{"compound": "(101)-oriented alpha-cristobalite SiO2 with 4.9 Q3 Si-OH surface sites per nm²", "system": "band of the antisymmetric deformation of CH3 bonded to O (6 modes per cell) at the reacting site after the step O-H* + Hf(OMe)4 → O-Hf(OMe)3* + MeOH, slab model with a cell area of 1.6 nm²", "method": "GGA-PBEsol", "remark": "not checked against measurements; the product may have lower forms", "IR intensity per cell with the field normal to the surface [km/mol]": 5.7}
{"compound": "clean Si(001)-2×1", "system": "band of the Si-H stretch of SiH2 bonded to two Si (2 modes per cell) at the reacting site after the step Si2H6(g) → Si2H5* + H* (at the two atoms of one dimer (bare Si and bare Si)), 2.4 nm² cell", "method": "rev-vdW-DF2", "remark": "not checked against measurements; the product may have lower forms", "IR intensity per cell with the field normal to the surface [km/mol]": 12}
{"compound": "H-terminated Ge(100)-(2×1) (one H per dimer atom)", "system": "band of the rock of CH3 bonded to C (mixed with the skeletal bend at N bonded to two C and Hf; skeletal bend at Hf bonded to Ge and three N; the 4th highest in wavenumber of 4 such; 2 modes per cell) at the reacting site after the step Ge-H* + Hf(NEtMe)4 → Ge-Hf(NEtMe)3* + HNEtMe, slab model with a cell area of 1.3 nm²", "method": "GGA-PBEsol", "remark": "not checked against measurements; the product may have lower forms", "IR intensity per cell with the field normal to the surface [km/mol]": 1.5}
{"compound": "β-Si3N4(0001) with 6.0 NH2 and 6.0 NH per nm²", "system": "band of the N-H stretch of weakly hydrogen-bonded NH bonded to two Si (mixed with the N-H stretch of hydrogen-bonded NH bonded to two Si; one mode per cell) at the reacting site after the step Mo(CO)6 → Mo(CO)5* + CO, 1.5 nm² cell", "method": "r²SCAN+rVV10", "remark": "not checked against measurements; the product may have lower forms", "IR intensity per cell with the field normal to the surface [km/mol]": 0.1}
{"compound": "hydroxylated monoclinic HfO2(-111), with 2.3 terminal OH and 2.3 bridging OH per nm²", "system": "band of the antisymmetric deformation of CH3 bonded to Si (6 modes per cell) at the reacting site after the step O-H* + SiMe3Cl → O-SiMe3* + HCl, 1.3 nm² cell", "method": "GGA-PBEsol", "remark": "not checked against measurements; the product may have lower forms; rough, from few k-points", "per-cell infrared absorption intensity summed over x and y in the surface plane [km/mol]": 11}
{"compound": "hydroxylated α-Al2O3(0001) slab bearing 15.3 bridging OH per square nanometer of surface", "system": "band of the antisymmetric C-H stretch of CH3 bonded to Si (6 modes per cell) at the reacting site after the step O-H* + SiMe3(NMe2) → O-SiMe3* + HNMe2, slab model with a cell area of 1.4 nm²", "method": "GGA-PBEsol", "remark": "not checked against measurements; the product may have lower forms; rough, from few k-points", "per-cell infrared absorption intensity summed over x and y in the surface plane [km/mol]": 75}
{"compound": "diamond(111), with one H on each top C atom", "system": "band of the antisymmetric deformation of CH3 bonded to Si (6 modes per cell) at the reacting site after the step C-H* + SiMe3(NMe2) → C-SiMe3* + HNMe2, 0.9 nm² cell", "method": "GGA-PBEsol", "remark": "not checked against measurements; the product may have lower forms", "IR intensity per cell with the field normal to the surface [km/mol]": 6.4}
{"compound": "clean Mo(110) surface", "system": "band of the twist of CH2 bonded to C and S (mixed with the rock of CH3 bonded to C; one mode per cell) at the reacting site after the step EtSH → SEt* + H* (EtSH dissociates at a bond to H), slab model with a cell area of 1.1 nm²", "method": "r²SCAN+rVV10", "remark": "not checked against measurements; the product may have lower forms", "IR intensity per cell with the field normal to the surface [km/mol]": 0.5}
{"compound": "clean Si0.5Ge0.5(001)-2×1", "system": "band of the bend of SiH bonded to Ge and two Si (2 modes per cell) at the reacting site after the step AsH3(g) → AsH2* + H* (at the two atoms of one dimer (bare Si and bare Si)), slab model with a cell area of 2.5 nm²", "method": "GGA-PBEsol", "remark": "not checked against measurements; the product may have lower forms; rough, from few k-points", "per-cell infrared absorption intensity summed over x and y in the surface plane [km/mol]": 900}